Simulation summary

[rev-vdW-DF2] ordered Hf₀.₆₂₅Zr₀.₃₇₅C (space group P3m1, no. 156): electronic density of states near the Fermi level (within about 0.4 eV) = 0.183 states/eV per atom
[PBEsol] Zr6RuTe2 (space group P31m), S substituting for Te, 1 in 6: electronic density of states near the Fermi level (within about 0.4 eV) = 0.795 states/eV per atom
[r²SCAN] CoNi (space group I4₁/amd, no. 141), Ir substituting for Co, site fraction 1/16: electronic density of states near the Fermi level (within about 0.4 eV) = 0.831 states/eV per atom, spin polarisation near the Fermi level = -65.26 %, net spin magnetic moment per cell = 40.04 Bohr magnetons, maximum local spin moment = 2.003 Bohr magnetons
[SG4] Rh₂Al₃ (space group P-3m1, no. 164), neutral Rh self-interstitial, 30-site supercell: electronic density of states near the Fermi level (within about 0.4 eV) = 0.396 states/eV per atom
[r²SCAN] MoFeIr₆ (space group P4/mmm, no. 123), neutral Fe antisite on the Ir site (next to 2 Fe, 8 Ir and 2 Mo), 32-site supercell (remark: not the ground state): electronic density of states near the Fermi level (within about 0.4 eV) = 0.697 states/eV per atom, spin polarisation near the Fermi level = 11.18 %, net spin magnetic moment per cell = 18.55 Bohr magnetons, maximum local spin moment = 3.378 Bohr magnetons
[WC] Pt₂Si₃ (space group P6₃/mmc, no. 194), Re substituting for Pt, doped with 25% rhenium: electronic density of states near the Fermi level (within about 0.4 eV) = 0.386 states/eV per atom
[r2SCAN-L] Ti2Nb2NiCu3 (space group Pmm2): electronic density of states near the Fermi level (within about 0.4 eV) = 0.625 states/eV per atom
[PBEsol] Fe₂CoPt₃ (space group P4/mmm, no. 123): electronic density of states near the Fermi level (within about 0.4 eV) = 0.924 states/eV per atom, spin polarisation near the Fermi level = -40.04 %, G_Hill = 116.5 GPa, Young's modulus (Voigt–Reuss–Hill average) = 301.3 GPa, elastic stiffness constant C11 = 472.2 GPa, elastic stiffness constant C12 = 99.37 GPa
[PBEsol] RhCo₅Al₆ (space group P4/mmm, no. 123), Zn substituting for Al (site 1 of 3), site fraction 1/24: electronic density of states near the Fermi level (within about 0.4 eV) = 0.436 states/eV per atom
[r²SCAN] MgHfTiAg (space group Cmm2, no. 35): electronic density of states near the Fermi level (within about 0.4 eV) = 0.597 states/eV per atom, G_Hill = 48.09 GPa, Young's modulus (Voigt–Reuss–Hill average) = 121.9 GPa, Voigt-Reuss-Hill Poisson ratio ν_VRH = 0.267, speed of sound (longitudinal, polycrystalline) = 4.431 km s⁻¹, polycrystalline shear wave velocity = 2.498 km s⁻¹
[PBEsol] Ni₄InSn₆ (space group I-42m, no. 121): electronic density of states near the Fermi level (within about 0.4 eV) = 0.524 states/eV per atom
[r2SCAN-L] ScPdIn5 (space group P4/mmm), Zr substituting for Sc, 1 in 4: electronic density of states near the Fermi level (within about 0.4 eV) = 0.413 states/eV per atom
[PBEsol] Sc₂Ni₃Sn₂ (space group Cm, no. 8): electronic density of states near the Fermi level (within about 0.4 eV) = 0.662 states/eV per atom
[r2SCAN+SOC] V₃Mo₅ (space group P4/mmm, no. 123), Ti substituting for vanadium (site 1 of 2), site fraction 1/12: electronic density of states near the Fermi level (within about 0.4 eV) = 0.630 states/eV per atom
[PBEsol] UFe₂B₆ (space group Immm, no. 71), Ni substituting for Fe, doped with 16.7% nickel: electronic density of states near the Fermi level (within about 0.4 eV) = 0.756 states/eV per atom, spin polarisation near the Fermi level = 14.61 %, net spin magnetic moment per cell = 2.547 Bohr magnetons, maximum local spin moment = 0.653 Bohr magnetons
[PBEsol] USbTe (space group P4/nmm), Br substituting for Te, 1 in 8: electronic density of states near the Fermi level (within about 0.4 eV) = 2.167 states/eV per atom, spin polarisation near the Fermi level = 86.66 %, net spin magnetic moment per cell = 21.11 Bohr magnetons, maximum local spin moment = 2.394 Bohr magnetons
[HISS] Ti6BSb2 (space group P-62m), Mo substituting for Ti (14-fold site), 1 in 18: electronic density of states near the Fermi level (within about 0.4 eV) = 0.410 states/eV per atom
[N12] W₂B₂C (space group Imm2, no. 44): electronic density of states near the Fermi level (within about 0.4 eV) = 0.391 states/eV per atom
[HSE06] Sc₄RuAg (space group P4/mmm, no. 123): electronic density of states near the Fermi level (within about 0.4 eV) = 0.596 states/eV per atom
[r2SCAN+SOC] YbRh₂ (space group Fd-3m, no. 227) (remark: 4f moments left out): electronic density of states near the Fermi level (within about 0.4 eV) = 0.888 states/eV per atom, maximum local spin moment = 0.108 Bohr magnetons, largest orbital moment magnitude on any atom = 0.020 Bohr magnetons
[optB86b-vdW] BaMg₂AuSi (space group Fmm2, no. 42): electronic density of states near the Fermi level (within about 0.4 eV) = 0.426 states/eV per atom
[optB88-vdW] Ti3Sn (space group Pm-3m), Ga substituting for Ti, 1 in 24: electronic density of states near the Fermi level (within about 0.4 eV) = 1.407 states/eV per atom
[PBEsol] Hf2TiCu4Si4 (space group C2/m), neutral Cu-on-Si antisite (next to 2 Cu, 4 Hf, 1 Si and 2 Ti), 33-atom cell: electronic density of states near the Fermi level (within about 0.4 eV) = 0.410 states/eV per atom
[PBEsol] TiTaB3 (space group Cmcm): electronic density of states near the Fermi level (within about 0.4 eV) = 0.178 states/eV per atom
[LDA] Co₆BGe₂ (space group P-62m, no. 189), neutral Co antisite on the Ge site, 27-site supercell: electronic density of states near the Fermi level (within about 0.4 eV) = 1.285 states/eV per atom, spin polarisation near the Fermi level = -48.18 %, net spin magnetic moment per cell = 18.12 Bohr magnetons, maximum local spin moment = 1.457 Bohr magnetons
[r2SCAN+SOC] Y₄AgSeS₂ (space group P2/m, no. 10), neutral Se antisite on the Ag site, 32-site supercell: electronic density of states near the Fermi level (within about 0.4 eV) = 0.467 states/eV per atom
[r²SCAN] ordered Pt₂Ge₀.₅Si₀.₅ (space group P4/mmm, no. 123): electronic density of states near the Fermi level (within about 0.4 eV) = 0.254 states/eV per atom
[HSE06] Pt₂BiTe₃ (space group P-3m1, no. 164): electronic density of states near the Fermi level (within about 0.4 eV) = 0.339 states/eV per atom
[GAM] BaMg₂Ga₆ (space group Immm, no. 71), In substituting for Ga (3-fold site), site fraction 1/24: electronic density of states near the Fermi level (within about 0.4 eV) = 0.358 states/eV per atom
[optB88-vdW] ruthenium, Cu at a substitutional site, 6.25% Cu doping, +1.6% biaxial strain in the (0001) plane: electronic density of states near the Fermi level (within about 0.4 eV) = 0.933 states/eV per atom
[PBEsol] Ta2W2MoSi10 (space group Fmm2), Sn substituting for Ta (site 1 of 2), 1 in 6: electronic density of states near the Fermi level (within about 0.4 eV) = 0.197 states/eV per atom
[SG4] HfNi2Si2 (space group P4/nmm): electronic density of states near the Fermi level (within about 0.4 eV) = 0.456 states/eV per atom